Simulation summary

Fe2Mn5Ni3 (space group No. 123), (101)-oriented surface, 11.2 Å thick film | PBEsol | density of states within about 0.2 eV of the Fermi level 1.045 states/eV per atom | spin polarisation near the Fermi level 12.30 % | largest spin moment on one atom 3.727 μB
Y2Cu3Al2 (space group C2/m) | PBEsol | volume 17.7 Å³ per atom
Al5W (space group No. 182), Hg(Al) (site 1 of 3), 1 in every 30 substituted | vdW-DF2 | density of states within about 0.4 eV of the Fermi level 0.215 states/eV per atom
Ba3Ga2 (space group C2/c), (110) surface, 12.3 Å film | r²SCAN | density of states within about 0.2 eV of the Fermi level 0.800 states/eV per atom
HfSe6VZr (space group No. 146) | r2SCAN+D3(BJ) (remark: doubtful: the cells may be in different spin or electronic states, so their differences needn't come from the stated change) | energy of formation -1.28 eV per atom
I4Na2Sn (space group No. 65) | HSE06 | energy of formation -1.10 eV per atom
AgAl2Au2Sr, (11-20)-oriented slab, about 9 Å thick, with magnesium in place of the outermost silver | PBEsol | mean distance to the nearest neighbour 2.701 Å | height between the outermost atoms 6.888 Å | distance from a replaced site to the nearest atom of the rest of the film 2.807 Å
MoSi2-type AlAu2, (100)-oriented surface, 6.7 Å thick film | MACE-MPA-0 (machine-learned potential) | surface energy 1.05 J/m²
AgTiZr (space group No. 8) | r²SCAN | lattice constant a 4.421 Å | lattice constant b 4.421 Å | lattice constant c 6.285 Å | density 7.131 g/cm³ | mean distance to the nearest neighbour 2.870 Å | mean distance from Ag to its 12 nearest neighbours 3.013 Å
YbAu3 (space group Pmmn), (001) surface, 15.6 Å film | PBEsol | mean distance to the nearest neighbour 2.893 Å | distance between the film's outermost nuclei 13.89 Å | shortest distance between two atoms 2.811 Å
GdO2 (space group C2/m) | MS1 | theoretical widest gap near the Fermi level 3.667 eV | theoretical gap between filled and empty levels 3.667 eV
BrCaEuP (space group No. 10) | HSE12 | largest spin moment on one atom 6.723 μB
Co2YZn (space group No. 160), (11-20)-oriented surface, 4.0 Å thick film | PBEsol | work function 4.27 eV
Ag2HgS3SiTe (space group No. 8), (010)-oriented surface, 7.9 Å thick film | PBEsol | ionization potential 5.82 eV
H6HfK2 (space group No. 189) | HSE06 | hole mass (harmonic mean over directions) 2.209 m_e
AlGa2 (space group No. 123), (001)-oriented surface, 12.2 Å thick film | PBEsol+SOC (remark: doubtful) | density of states within about 0.2 eV of the Fermi level 0.338 states/eV per atom
CaMo6Se8 (space group R-3), P substituting for Se (next to 1 Ca and 3 Mo), 1 in 16 | PET-MAD-S 1.6 (machine-learned potential) | substitution energy 1.01 eV
copper metasilicate (CuSiO3) (space group No. 51), Nb(Si), 1 in every 8 substituted | rVV10 (remark: not the ground state) | net spin moment of the cell 7 μB | largest spin moment on one atom 0.622 μB
Al2Pd (space group No. 225), Co(Al), 1 in every 16 substituted | r²SCAN | density of states within about 0.4 eV of the Fermi level 0.399 states/eV per atom | spin polarisation near the Fermi level -5.78 % | net spin moment of the cell 2.019 μB | largest spin moment on one atom 2.042 μB
GeMgV (space group No. 129), Ge(i)⁰, supercell of 24 atoms | r²SCAN | largest shift of a host atom 1.794 Å
AgSn (space group No. 87), (110)-oriented surface, 22.5 Å thick film | mTASK | density of states within about 0.2 eV of the Fermi level 0.298 states/eV per atom
ScBi3O6 (space group P21/c), (010) surface, 12.3 Å film | r2SCAN+rVV10 | surface energy 0.71 J/m²
Bi3Pd12Zr (space group No. 123), V(Pd)⁰ (site 3 of 5), supercell of 32 atoms | SOGGA (remark: doubtful: the average over energy may be far from the value at the Fermi level itself, and can even change the other way) | density of states within about 0.4 eV of the Fermi level 0.535 states/eV per atom
Al5As3Sb2 (space group No. 8), (010)-oriented surface, 4.2 Å thick film | MS0 | electron affinity 3.60 eV